Simulation summary

Within HSE06, nickel substituting for indium (Ni_{In}) in bixbyite In2O3 (space group Ia-3, No. 206) (charge -1, spin 1, on the In site with 6 O at a mean 2.18 Å, about S6 symmetry, nucleus: O with 3 In at 2.11 to 2.19 Å and 1 Ni at 2.15 Å, 2.15 Å from the atom with the most spin, mean of 6 alike) is found to have a principal component of A(¹⁷O) with the smallest absolute value of -14.1 MHz, a ¹⁷O HFC principal value A_ii (second largest in magnitude) of -14.2 MHz, a principal component of A(¹⁷O) with the largest absolute value of -25.3 MHz and a core contribution to the ¹⁷O Fermi contact term of 2.26 MHz.
Within HSE06, a vacancy of In in InGaZnO4 (space group P2/m) (Ga and Zn ordered in rows, charge 0, spin 1/2, on the In site with 6 O at a mean 2.19 Å, about C1 symmetry, nucleus: O with 1 O at 1.31 Å and 1 In at 2.41 Å, part of the defect and with the most spin) (remark: the state is in doubt) is found to have a principal component of A(¹⁷O) with the smallest absolute value of 35.8 MHz, a ¹⁷O HFC principal value A_ii (second largest in magnitude) of 40.6 MHz, a principal component of A(¹⁷O) with the largest absolute value of -224 MHz and a core contribution to the ¹⁷O Fermi contact term of 72.9 MHz.
Cu on Hf's site in monoclinic HfO2 (space group P21/c) (charge 0, spin 1/2, about C1 symmetry, nucleus: O with 3 Hf at 2.06 to 2.16 Å and 1 O at 2.35 Å, 2.35 Å from the atom with the most spin) was studied in HSE06 (remark: a lower, rearranged state exists), where its principal component of A(¹⁷O) with the smallest absolute value equals -4.42 MHz, its ¹⁷O HFC principal value A_ii (second largest in magnitude) equals -5.16 MHz, its principal component of A(¹⁷O) with the largest absolute value equals -97.9 MHz and its core contribution to the ¹⁷O Fermi contact term equals 26.3 MHz.
Within HSE06, the vacancy-oxygen pair (V_{Ga}–O_{N}) in GaN (charge 0, spin 1, about Cs symmetry, nucleus: O with 3 Ga at 1.90 to 1.91 Å, part of the defect, 3.61 Å from the atom with the most spin) (remark: the ground state is unsure) is found to have a principal component of A(¹⁷O) with the smallest absolute value of -0.06 MHz, a ¹⁷O HFC principal value A_ii (second largest in magnitude) of 0.67 MHz, a principal component of A(¹⁷O) with the largest absolute value of 0.95 MHz and a core contribution to the ¹⁷O Fermi contact term of 0.20 MHz.
Fluorine substituting for oxygen (F_{O}) in theta-Al2O3 (charge 0, spin 1/2, on the O site with 3 Al at a mean 1.79 Å, about Cs symmetry, nucleus: O with 4 Al at 1.80 to 1.99 Å, 1.8 Å from the atom with the most spin, mean of 2 alike) was studied in HSE06 (remark: this charge is never the stable one), where its principal component of A(¹⁷O) with the smallest absolute value equals -58.3 MHz, its ¹⁷O HFC principal value A_ii (second largest in magnitude) equals -58.6 MHz, its principal component of A(¹⁷O) with the largest absolute value equals -76.9 MHz and its core contribution to the ¹⁷O Fermi contact term equals 3.71 MHz.
Within HSE06, fluorine substituting for oxygen (F_{O}) in alpha-quartz GeO2 (charge 0, spin 1/2, about C1 symmetry, nucleus: O with 2 Ge at 1.75 Å, 3.33 Å from the atom with the most spin) (remark: this charge is never the stable one) is found to have a principal component of A(¹⁷O) with the smallest absolute value of -9.61 MHz, a ¹⁷O HFC principal value A_ii (second largest in magnitude) of -9.64 MHz, a principal component of A(¹⁷O) with the largest absolute value of -11.9 MHz and a core contribution to the ¹⁷O Fermi contact term of 0.22 MHz.
Within HSE06, the nitrogen interstitial (N_{i}) in monoclinic Ga2O3 (charge 0, spin 1/2, about C1 symmetry, nucleus: O with 1 N at 1.32 Å and 1 Ga at 1.90 Å, 1.32 Å from the atom with the most spin) is found to have a principal component of A(¹⁷O) with the smallest absolute value of 16.7 MHz, a ¹⁷O HFC principal value A_ii (second largest in magnitude) of 19.2 MHz, a principal component of A(¹⁷O) with the largest absolute value of -119 MHz and a core contribution to the ¹⁷O Fermi contact term of 36.2 MHz.
The hydrogen-vacancy pair (H_{i}–V_{Si}) in low quartz (SiO2) (charge -2, spin 1/2, about C1 symmetry, nucleus: O with 1 H at 1.40 Å and 1 Si at 1.55 Å, 2.77 Å from the atom with the most spin) was studied in HSE06, where its principal component of A(¹⁷O) with the smallest absolute value equals -2.79 MHz, its ¹⁷O HFC principal value A_ii (second largest in magnitude) equals -2.86 MHz, its principal component of A(¹⁷O) with the largest absolute value equals -12.6 MHz and its core contribution to the ¹⁷O Fermi contact term equals 2.34 MHz.
The vacancy-indium pair (V_{Zn}–In_{Zn}) in ZnO (charge +1, spin 1, about Cs symmetry, nucleus: O with 4 Zn at 1.95 to 1.98 Å, 3.01 Å from the atom with the most spin, mean of 2 alike) was studied in HSE06, where its principal component of A(¹⁷O) with the smallest absolute value equals 0.84 MHz, its ¹⁷O HFC principal value A_ii (second largest in magnitude) equals 0.88 MHz, its principal component of A(¹⁷O) with the largest absolute value equals -8.38 MHz and its core contribution to the ¹⁷O Fermi contact term equals 2.56 MHz.
Within HSE06, aluminum substituting for titanium (Al_{Ti}) in anatase TiO2 (charge +1, spin 1, about Cs symmetry, nucleus: O with 3 Ti at 1.91 to 2.02 Å, 2.71 Å from the atom with the most spin, mean of 2 alike) (remark: a lower, rearranged state exists) is found to have a principal component of A(¹⁷O) with the smallest absolute value of -1.24 MHz, a ¹⁷O HFC principal value A_ii (second largest in magnitude) of -2.27 MHz, a principal component of A(¹⁷O) with the largest absolute value of -13.9 MHz and a core contribution to the ¹⁷O Fermi contact term of 3.82 MHz.
Within HSE06, interstitial C in monoclinic ZrO2 (space group P21/c) (charge +1, spin 1/2, about C1 symmetry, nucleus: O with 4 Zr at 2.10 to 2.26 Å, 2.57 Å from the atom with the most spin) (remark: this charge is never the stable one) is found to have a principal component of A(¹⁷O) with the smallest absolute value of -13.1 MHz, a ¹⁷O HFC principal value A_ii (second largest in magnitude) of -13.2 MHz, a principal component of A(¹⁷O) with the largest absolute value of -21.4 MHz and a core contribution to the ¹⁷O Fermi contact term of 1.86 MHz.
Within HSE06, germanium substituting for hafnium (Ge_{Hf}) in HfZrO4 (space group Pc, No. 7) (polar orthorhombic phase, Hf and Zr in alternate (001) planes, charge +1, spin 1/2, about C1 symmetry, nucleus: O with 1 Ge at 1.98 Å, 1 Hf at 2.09 Å and 1 Zr at 2.24 Å, 2.32 Å from the atom with the most spin) is found to have a principal component of A(¹⁷O) with the smallest absolute value of -0.75 MHz, a ¹⁷O HFC principal value A_ii (second largest in magnitude) of -1.47 MHz, a principal component of A(¹⁷O) with the largest absolute value of -130 MHz and a core contribution to the ¹⁷O Fermi contact term of 36.5 MHz.